1. sinoite (Si2N2O), defect pair of a substitutional aluminum impurity at the silicon site and a substitutional phosphorus impurity at the silicon site (AlSi–PSi), charge +1, spin 1/2, about C1 symmetry, nucleus: N with 2 Si at 1.69 to 1.71 Å and 1 Al at 1.80 Å, 2.88 Å from the atom with the most spin: HSE06 isotropic hyperfine parameter A_iso of ¹⁴N 5.82 MHz, ¹⁴N dipolar HFCC A_dip (A∥ = A_iso + 2A_dip) 3.45 MHz, ¹⁴N nuclear quadrupole coupling constant -1.26 MHz, nuclear quadrupole coupling asymmetry η 0.76, Voronoi spin population of the atom 0.064 electrons, Ns↑ − Ns↓ in the atom's PAW sphere 0.003 electrons
2. w-AlN, defect pair of a substitutional lithium impurity at the aluminum site and a substitutional yttrium impurity at the aluminum site (LiAl–YAl), charge -1, spin 1/2, about Cs symmetry, nucleus: N with 4 Al at 1.89 to 1.91 Å, 2.95 Å from the atom with the most spin, mean of 2 alike: DD-PBE0 on HSE06 geometries isotropic hyperfine parameter A_iso of ¹⁴N 2.86 MHz, ¹⁴N dipolar HFCC A_dip (A∥ = A_iso + 2A_dip) 1.74 MHz, ¹⁴N nuclear quadrupole coupling constant -0.16 MHz, Voronoi spin population of the atom 0.029 electrons
3. cubic BN, substitutional cobalt impurity at the boron site (CoB), charge +1, spin 1/2, about Cs symmetry, nucleus: N with 4 B at 1.54 to 1.57 Å, 3.96 Å from the atom with the most spin: PBEsol on HSE06 geometries isotropic hyperfine parameter A_iso of ¹⁴N 4.95 MHz, ¹⁴N dipolar HFCC A_dip (A∥ = A_iso + 2A_dip) 1.23 MHz, ¹⁴N nuclear quadrupole coupling constant -0.27 MHz, Voronoi spin population of the atom 0.019 electrons
4. hexagonal GaN, defect pair of a substitutional beryllium impurity at the gallium site and a substitutional beryllium impurity at the gallium site (BeGa–BeGa), charge -1, spin 1/2, about Cs symmetry, nucleus: N with 4 Ga at 1.94 to 1.96 Å, 3.0 Å from the atom with the most spin, mean of 2 alike: DD-PBE0 on HSE06 geometries isotropic hyperfine parameter A_iso of ¹⁴N 3.45 MHz, ¹⁴N dipolar HFCC A_dip (A∥ = A_iso + 2A_dip) 1.88 MHz, ¹⁴N nuclear quadrupole coupling constant -0.11 MHz, Voronoi spin population of the atom 0.032 electrons
5. β-Si3N4 (space group P6_3/m, #176), substitutional technetium impurity at the silicon site (TcSi), charge 0, spin 1/2, about Cs symmetry, nucleus: N with 2 Si at 1.70 to 1.71 Å and 1 Tc at 1.90 Å, 1.9 Å from the atom with the most spin, mean of 2 alike: r2SCAN on HSE06 geometries (remark: in a test radical the isotropic part was over 25% off the all-electron value) isotropic hyperfine parameter A_iso of ¹⁴N 3.86 MHz, ¹⁴N dipolar HFCC A_dip (A∥ = A_iso + 2A_dip) 5.28 MHz
6. theta-Al2O3 (space group C2/m), F on O's site next to N on O's site, charge -1, spin 1/2, on the O site with 3 Al at a mean 1.83 Å and the O site with 4 Al at a mean 1.93 Å, about C1 symmetry, nucleus: N with 4 Al at 1.81 to 1.91 Å, part of the defect, 4.23 Å from the atom with the most spin: r2SCAN on HSE06 geometries (remark: this charge is never the stable one; in a test radical the isotropic part was over 25% off the all-electron value) isotropic hyperfine parameter A_iso of ¹⁴N 2.42 MHz, ¹⁴N dipolar HFCC A_dip (A∥ = A_iso + 2A_dip) 0.12 MHz
7. monoclinic ZrO2 (space group P2_1/c, #14), defect pair of a substitutional fluorine impurity at the oxygen site and a substitutional nitrogen impurity at the oxygen site (FO–NO), charge -1, spin 1/2, on the O site with 4 Zr at a mean 2.21 Å and the O site with 3 Zr at a mean 2.09 Å, about C1 symmetry, nucleus: N with 4 Zr at 2.11 to 2.22 Å, part of the defect, 4.58 Å from the atom with the most spin: PBEsol on HSE06 geometries isotropic hyperfine parameter A_iso of ¹⁴N 0.10 MHz, ¹⁴N dipolar HFCC A_dip (A∥ = A_iso + 2A_dip) 0.10 MHz, ¹⁴N nuclear quadrupole coupling constant 0.45 MHz, Voronoi spin population of the atom 0.002 electrons